Simulation summary

r²SCAN predicts that TiW4 (C2/m) has a volume of 15.9 Å³ per atom.